Compound	Space group	Case	Theory	Ionization energy [eV]
tetragonal ordered In₀.₆Al₀.₄Sb (100)	I-4m2, tetragonal	4.5 Å film	HSE06 hybrid DFT	5.19
Ba2CaF6	Immm	(010) surface, 5.9 Å film	DFT (PBEsol)	7.91
trigonal TlNO₂ (10-10)	P3₁21, trigonal	11.1 Å film	DFT (PBEsol)	5.25
rhombohedral AlZnSbTe (11-20)	R3m, rhombohedral	4.3 Å film	TM	5.32